Crystal & Method & Remark & Result \\
\hline
loss of one H atom from adsorbed CH$_3$CH(CH$_3$)OH to the Mo(110) surface, leaving CH$_3$CH(CH$_2$)OH* and H* & harmonic transition-state theory on r2SCAN+rVV10//rev-vdW-DF2 & the same calculation in rev-vdW-DF2 missed its lab check on barriers & log10 of the rate constant of the forward reaction in s⁻¹ at 200 °C 6.6; log10 of the rate constant of the forward reaction in s⁻¹ at 300 °C 7.6; log10 of the rate constant of the forward reaction in s⁻¹ at 400 °C 8.3; base-10 logarithm of the per-site reverse rate constant in s⁻¹ at 300 °C and unit coverages 1.8; log10 of the reactive uptake coefficient per gas-surface collision at T = 300 °C -0.1 \\
the reaction CH3CHC* → CH2CHC* + H* on Rh(211) & harmonic transition-state theory on RPBE//rev-vdW-DF2 & - & log10 of the rate constant of the forward reaction in s⁻¹ at 200 °C 9.8; log10 of the rate constant of the forward reaction in s⁻¹ at 300 °C 10.2; log10 of the rate constant of the forward reaction in s⁻¹ at 400 °C 10.5; base-10 logarithm of the per-site reverse rate constant in s⁻¹ at 300 °C and unit coverages 7.8 \\
loss of one H atom from adsorbed CHCOH to the Ru(10$\bar{1}$1) surface, leaving CCOH* and H* & harmonic transition-state theory on r2SCAN+rVV10//rev-vdW-DF2 & the same calculation in rev-vdW-DF2 missed its lab check on barriers & log10 of the rate constant of the forward reaction in s⁻¹ at 200 °C 7.8; log10 of the rate constant of the forward reaction in s⁻¹ at 300 °C 8.8; log10 of the rate constant of the forward reaction in s⁻¹ at 400 °C 9.5; base-10 logarithm of the per-site reverse rate constant in s⁻¹ at 300 °C and unit coverages 5.2; log10 of the reactive uptake coefficient per gas-surface collision at T = 300 °C 0.0 \\
CH$_3$CH$_2$C(O)CHCHCHCH* + O* → CH$_3$CHC(O)CHCHCHCH* + OH* on Ir(111) & harmonic transition-state theory on r2SCAN+rVV10//rev-vdW-DF2 & the same calculation in rev-vdW-DF2 missed its lab check on barriers; the barrier may be too low, as DFT didn't follow the whole path & log10 k$_{fwd}$ (s⁻¹ per site, unit coverages) at 200 °C 4.4; log10 k$_{fwd}$ (s⁻¹ per site, unit coverages) at 300 °C 5.8; log10 k$_{fwd}$ (s⁻¹ per site, unit coverages) at 400 °C 6.8; base-10 logarithm of the per-site reverse rate constant in s⁻¹ at 300 °C and unit coverages 4.0 \\
loss of one I atom from adsorbed SiCl$_2$I to the surface, forming SiCl$_2$* and I*, on Si-terminated WSi$_2$(112) in the tetragonal phase & harmonic transition-state theory on optB88-vdW//rev-vdW-DF2 & the same calculation in rev-vdW-DF2 missed its lab check on barriers; the saddle has no imaginary mode on a rigid slab; the surface itself rearranges & log10 of the rate constant of the forward reaction in s⁻¹ at 200 °C 10.0; log10 of the rate constant of the forward reaction in s⁻¹ at 300 °C 10.4; log10 of the rate constant of the forward reaction in s⁻¹ at 400 °C 10.7; base-10 logarithm of the per-site reverse rate constant in s⁻¹ at 300 °C and unit coverages 6.9 \\